Task: estimate the rev-vdW-DF2 result for CH3CHCH adsorbed at the Si-terminated (011) face of MnP-structured RhSi, with axes b < a < c.
Answer: net Bader charge on the adsorbate -0.66 e, work function change on adsorption (one adsorbate per 1.58 nm²) -0.24 eV and highest harmonic wavenumber of the adsorbate 3024 cm-1

Task: estimate the rev-vdW-DF2 result for NH2NH on the (110) surface of molybdenum precovered with 8.9 chlorine atoms per nm² (1.12 nm² cell) (remark: the layer rearranges into a higher form than its reference, and a lower one may exist).
Answer: net Bader charge on the adsorbate -0.40 e, work function change on adsorption -0.35 eV and highest harmonic wavenumber of the adsorbate 3318 cm-1

Task: estimate the rev-vdW-DF2 result for CH3NCH2CH adsorbed on Ni/Si-terminated NiSi(111).
Answer: net Bader charge on the adsorbate -1.89 e, work function change on adsorption (one adsorbate per 1.16 nm²) -0.59 eV and highest harmonic wavenumber of the adsorbate 2998 cm-1

Q: What does r2SCAN+rVV10 give for EtCOOH adsorbed on bare C54-TiSi2(001) (coverage 0.64 per nm², intact) (remark: the thin slab distorts; the surface is metastable, as it has a lower form; a bond of the surface opens)?
A: The net Bader charge on the adsorbate is -1.54 e and the work function change on adsorption is -0.37 eV.

Task: estimate the r2SCAN+rVV10 result for aniline adsorbed on bare cubic TaN(100), distorted (coverage 0.65 per nm², intact) (remark: the thin slab distorts; the surface is metastable, as it has a lower form).
Answer: net Bader charge on the adsorbate -0.94 e and work function change on adsorption -0.23 eV

Q: What does rev-vdW-DF2 give for single-atom C adsorbate on the Rh(211) facet?
A: The net Bader charge on the adsorbate is -0.52 e, the work function change on adsorption (one adsorbate per 1.07 nm²) is 0.03 eV and the highest harmonic wavenumber of the adsorbate is 554 cm-1.

Task: estimate the r2SCAN+rVV10 result for Si2Cl6 on Si(100)-(2×1) with each dimer atom capped by a single F (coverage 0.85 per nm², intact).
Answer: net Bader charge on the adsorbate 0.06 e and vacuum level shift on adsorption -0.12 eV

Q: What does r2SCAN+rVV10 give for α-quartz SiO2(0001) (9.7 geminal silanols per nm²) with adsorbed NH (coverage 0.70 per nm², intact) (remark: at best metastable, as a reacted form is lower in r2SCAN+rVV10)?
A: The net Bader charge on the adsorbate is -0.47 e, the vacuum level shift on adsorption is -0.25 eV and the magnitude of the adsorbate's Hirshfeld spin moment is 0.00 μB.

Task: estimate the rev-vdW-DF2 result for SiCl adsorbed on the silicon-terminated (112) face of tetragonal MoSi2 already carrying 4.8 silicon adatoms per square nanometer (1.24 nm² cell).
Answer: net Bader charge on the adsorbate -0.07 e, work function change on adsorption 0.03 eV and highest harmonic wavenumber of the adsorbate 530 cm-1

Task: estimate the r2SCAN+rVV10 result for iPrOH adsorbed on hydroxylated anatase TiO2(001), with 4.7 terminal OH per nm² (coverage 0.78 per nm², intact) (remark: the real surface's reconstruction is left out).
Answer: net Bader charge on the adsorbate 0.09 e and vacuum level shift on adsorption -0.60 eV

Q: What does r2SCAN+rVV10 give for iPrOH adsorbed on bare α-Al2O3(0001) (coverage 0.73 per nm², intact)?
A: The net Bader charge on the adsorbate is 0.01 e and the vacuum level shift on adsorption is -0.67 eV.

Q: What does r2SCAN+rVV10 give for H2O adsorbed on a free monolayer of MoS2, with one top S in 16 missing (coverage 0.72 per nm², intact)?
A: The net Bader charge on the adsorbate is -0.01 e and the vacuum level shift on adsorption is -0.29 eV.